Calculated properties

gas-phase reaction HfCpCl3 → HfCl3 + Cp; a collision-limit estimate on r2SCAN-D4//PBE0-D3(BJ) (remark: not checked against measurements); log10 of an upper bound on the high-pressure rate constant in s⁻¹ at 200 °C -25.7; log10 of an upper bound on the high-pressure rate constant in s⁻¹ at 300 °C -17.9; log10 of an upper bound on the high-pressure rate constant in s⁻¹ at 400 °C -12.4
gas-phase reaction RhCp(CO)(NCMe) → RhCp(NCMe) + CO, NCMe: acetonitrile; a collision-limit estimate on ωB97M(2)//PBE0-D3(BJ) (remark: not checked against measurements); log10 of an upper bound on the high-pressure rate constant in s⁻¹ at 300 °C -2.1; log10 of an upper bound on the high-pressure rate constant in s⁻¹ at 400 °C 1.0
the gas-phase reaction Ti(OMe)3(OiPr) → Ti(OMe)3 + OiPr; a collision-limit estimate on ωB97M-V//PBE0-D3(BJ) (remark: not checked against measurements; unsure, as CCSD(T) disagrees); log10 of an upper bound on the high-pressure rate constant in s⁻¹ at 200 °C -22.3; log10 of an upper bound on the high-pressure rate constant in s⁻¹ at 300 °C -14.9; log10 of an upper bound on the high-pressure rate constant in s⁻¹ at 400 °C -9.6
gas-phase reaction RhF2 → RhF + F; a collision-limit estimate on CCSD(T)//PBE0-D3(BJ) (remark: not checked against measurements; spin-orbit coupling is treated only roughly; the program warned about an electronic state); log10 of an upper bound on the high-pressure rate constant in s⁻¹ at 200 °C -31.2; log10 of an upper bound on the high-pressure rate constant in s⁻¹ at 300 °C -22.9; log10 of an upper bound on the high-pressure rate constant in s⁻¹ at 400 °C -17.0
gas-phase reaction CuCp(PMe3) → CuCp + PMe3; a collision-limit estimate on r2SCAN-D4//PBE0-D3(BJ) (remark: not checked against measurements); log10 of an upper bound on the high-pressure rate constant in s⁻¹ at 200 °C -10.7; log10 of an upper bound on the high-pressure rate constant in s⁻¹ at 300 °C -5.7; log10 of an upper bound on the high-pressure rate constant in s⁻¹ at 400 °C -2.3
gas-phase reaction Ag(Me-amd) → Ag + Me-amd, Me-amd: N,N'-dimethylacetamidinato; a collision-limit estimate on CCSD(T)//PBE0-D3(BJ) (remark: not checked against measurements; the program warned about an electronic state); log10 of an upper bound on the high-pressure rate constant in s⁻¹ at 200 °C -5.2; log10 of an upper bound on the high-pressure rate constant in s⁻¹ at 300 °C -1.5; log10 of an upper bound on the high-pressure rate constant in s⁻¹ at 400 °C 1.2
gas-phase reaction Y(SiH3)3 → Y(SiH3)2 + SiH3; a collision-limit estimate on r2SCAN-D4//PBE0-D3(BJ) (remark: not checked against measurements); log10 of an upper bound on the high-pressure rate constant in s⁻¹ at 200 °C -6.9; log10 of an upper bound on the high-pressure rate constant in s⁻¹ at 300 °C -2.6; log10 of an upper bound on the high-pressure rate constant in s⁻¹ at 400 °C 0.3
the gas-phase reaction HfCl3(Me-amd) → HfCl3 + Me-amd, Me-amd: N,N'-dimethylacetamidinato; a collision-limit estimate on CCSD(T)//PBE0-D3(BJ) (remark: not checked against measurements; the program warned about an electronic state); log10 of an upper bound on the high-pressure rate constant in s⁻¹ at 200 °C -36.5; log10 of an upper bound on the high-pressure rate constant in s⁻¹ at 300 °C -26.8; log10 of an upper bound on the high-pressure rate constant in s⁻¹ at 400 °C -20.0
the gas-phase reaction Cr(CO)3 → Cr(CO)2 + CO; a collision-limit estimate on CCSD(T)//PBE0-D3(BJ) (remark: not checked against measurements; a ground state's spin is unsure; the program warned about an electronic state); log10 of an upper bound on the high-pressure rate constant in s⁻¹ at 200 °C 2.9; log10 of an upper bound on the high-pressure rate constant in s⁻¹ at 300 °C 5.3; log10 of an upper bound on the high-pressure rate constant in s⁻¹ at 400 °C 7.0
gas-phase reaction Cu(iPr-amd) → Cu + iPr-amd, iPr-amd: N,N'-diisopropylacetamidinato; a collision-limit estimate on PBE0-D3(BJ) (remark: not checked against measurements); log10 of an upper bound on the high-pressure rate constant in s⁻¹ at 400 °C -2.1
gas-phase reaction VFCl3 → VCl3 + F; a collision-limit estimate on CCSD(T)//PBE0-D3(BJ) (remark: not checked against measurements; the program warned about an electronic state); log10 of an upper bound on the high-pressure rate constant in s⁻¹ at 200 °C -31.6; log10 of an upper bound on the high-pressure rate constant in s⁻¹ at 300 °C -23.2; log10 of an upper bound on the high-pressure rate constant in s⁻¹ at 400 °C -17.2
gas-phase reaction Sn(OAc)2 → Sn(OAc) + OAc; a collision-limit estimate on r2SCAN-D4//PBE0-D3(BJ) (remark: not checked against measurements); log10 of an upper bound on the high-pressure rate constant in s⁻¹ at 200 °C -22.6; log10 of an upper bound on the high-pressure rate constant in s⁻¹ at 300 °C -15.3; log10 of an upper bound on the high-pressure rate constant in s⁻¹ at 400 °C -10.2
gas-phase reaction Cr(OAc)3 → Cr(OAc)2 + OAc; a collision-limit estimate on CCSD(T)//PBE0-D3(BJ) (remark: not checked against measurements; the program warned about an electronic state); log10 of an upper bound on the high-pressure rate constant in s⁻¹ at 200 °C -19.8; log10 of an upper bound on the high-pressure rate constant in s⁻¹ at 300 °C -12.8; log10 of an upper bound on the high-pressure rate constant in s⁻¹ at 400 °C -8.0
gas-phase reaction [AlMe2Et]2 → 2 AlMe2Et; a collision-limit estimate on ωB97M(2)//PBE0-D3(BJ) (remark: not checked against measurements; at the collision or kT/h limit); log10 of an upper bound on the high-pressure rate constant in s⁻¹ at 300 °C 13.1
the gas-phase reaction NiCl2(OH2) → NiCl2 + H2O; a collision-limit estimate on CCSD(T)//PBE0-D3(BJ) (remark: not checked against measurements; the program warned about an electronic state); log10 of an upper bound on the high-pressure rate constant in s⁻¹ at 200 °C 7.4; log10 of an upper bound on the high-pressure rate constant in s⁻¹ at 300 °C 8.8; log10 of an upper bound on the high-pressure rate constant in s⁻¹ at 400 °C 9.8